First-principles data

Crystal; Symmetry; Case; Functional; Remark; Result
gaseous Mo(dmae); -; name: (2-dimethylaminoethoxo)molybdenum; r2SCAN-D4//ωB97X-D3(BJ); not checked against measurements; "IP_vert 5.79 eV; adiabatic ionization energy (AIE) 5.40 eV; EA_vert 0.13 eV"
reaction Al(CH2CHCH2)(N(CH3)2)2* → Al(N(CH3)2)2* + CH2CHCH2* on Al/Rh-terminated RhAl(110); -; -; RPBE//rev-vdW-DF2; -; "E_TS − E_IS, with the adsorbed reactant as initial state 0.66 eV; E_TS relative to the gas-phase reactant -0.41 eV"
*CH3CH2CH3 → *CH3CH2CH2 + *H on C54-TiSi2(111) (Si-terminated); -; -; RPBE//rev-vdW-DF2; the reactant is unbound in this method, so this means little; E_TS − E_IS, with the adsorbed reactant as initial state 1.68 eV
Mn adatom on a free-standing 1T-PtS2 monolayer with a nearest-neighbour S divacancy across the layer, one vacancy in the top and one in the bottom face; -; -; RPBE on r2SCAN+rVV10 geometries; "the same calculation in r2SCAN+rVV10 missed its lab check; the empty opening is metastable; a lower state that displaces an atom of the sheet isn't counted"; "E_sheet + E_free atom − E_sheet+atom at the most stable site 3.16 eV; ΔE at the most stable site, relative to an adatom on the defect-free sheet -0.89 eV"
O-covered Ge(100) at 9.4 O atoms/nm², starting from the clean p(2×2) buckled-dimer surface; -; removal of one surface atom as GeO(g), 1.28 nm² supercell; RPBE//r2SCAN+rVV10; "not checked against measurements; a rebuilt layer, which a real surface needn't reach; an upper bound"; ΔE_rem (minimum over sites found, any ligands supplied by the surface) 2.39 eV
HfO2 (monoclinic, (001) orientation) on SiO2 (amorphous); -; "Hf atom (bonded to 6 O at 2.04 to 2.29 Å; 2.2 Å from the defect's centre; 1.4 Å into the monoclinic HfO2 from the interface) at an O vacancy (charge +1; spin moment 1 μB; 1.5 Å into the monoclinic HfO2 from the interface) in a stack"; r2SCAN ΔSCF on HSE06 geometries; "atoms' shifts narrowly missed their lab check; one small model of the interface; the mean of any spin-split line; the frozen core made Hf's shifts 21% too large in test molecules"; Hf 4f core-level shift relative to the same atom in the defect-free structure 0.03 eV
layered hexagonal (held flat) AlN with Sc on 8.33% of the cation sites; -; clamped to the wurtzite phase's (0001) plane at -3% biaxial strain, one quasi-random Al44Sc4N48 cell; DFT-PBEsol; not checked against measurements; total energy difference with respect to the wurtzite-phase film 599.7 meV per formula unit
elementary step *NiO(Me-amd) → *Ni(Me-amd) + *O over Ni(111); -; Me-amd: N,N'-dimethylacetamidinate; r2SCAN+rVV10//rev-vdW-DF2; this method puts whole depositions too far uphill; Δ_rE for separately adsorbed species 0.29 eV
EtOH adsorbed on hydroxylated wurtzite ZnO(0001), with 5.6 bridging OH per nm²; -; non-dissociative adsorption, θ = 0.92 nm⁻²; r2SCAN+rVV10; "not checked against measurements; the slab has an unscreened polarization field; at best metastable, as a reacted form is lower in r2SCAN+rVV10; a bond of the surface opens"; electronic adsorption energy ΔE_ads, exothermic negative -1.24 eV
the gas-phase dissociation AlCl2(NHMe)⁺ → AlCl(NHMe)⁺ + Cl; -; -; ωB97M-V//ωB97X-D3(BJ); not checked against measurements; ΔE of dissociation at 0 K 3.28 eV
SiH3OH adsorbed on Mo(321); -; -; RPBE//rev-vdW-DF2; "the same calculation in rev-vdW-DF2 missed its lab check on binding energies; some starts fell apart, so it may be short-lived"; "ΔG_ads (harmonic approximation, 200 °C, 10 Pa) -0.34 eV; ΔG_ads (harmonic approximation, 300 °C, 10 Pa) -0.07 eV; ΔG_ads (harmonic approximation, 400 °C, 10 Pa) 0.21 eV"
alpha-quartz SiO2; P3221, No. 154; O(i)-O(i) complex, charge -1, spin 1/2, about C1 symmetry, nucleus: Si with 4 O at 1.61 to 1.62 Å, 2.92 Å from the atom with the most spin; DD-PBE0 on HSE06 geometries; -; integrated spin magnetization in the atom's Voronoi volume 0.000 electrons
oxygen vacancy in amorphous Ga2O3; -; -; DD-PBE0; "a learned potential made the glass; not checked against measurements; in r2SCAN it would probably ionise first at most sites; a larger cell would probably lower r2SCAN's barrier at most sites"; standard deviation among sites of the lowest single-hop migration barrier of the vacancy, charge state 0 0.68 eV
gas-phase reaction Al(C2H5)2(EtCp) → AlH(C2H5)(EtCp) + C2H4; -; -; ωB97M(2)//PBE0-D3(BJ); the same calculation in ωB97M-V missed its lab check; reaction enthalpy at 298 K 115.1 kJ/mol
zincblende CdTe; -; H(i)-As(Te) complex, charge 0, C3v symmetry, local vibrational mode: the highest of 3, mainly a stretch of As-H; DFT-r2SCAN; -; "vibrational frequency in the harmonic approximation 2067 cm^-1; harmonic wavenumber for a supercell of 64 lattice sites with single-k-point sampling 2078 cm^-1; harmonic frequency with the defect's H replaced by D 1470 cm^-1"
asymmetric 54.0° grain boundary (-2 -11 8)/(-4 -1 2) (Σ63) in fluorite CoSi2; -; -; DFT-r2SCAN; may depend on the cell's size; site-to-nucleus distance of the largest interstitial site 2.36 Å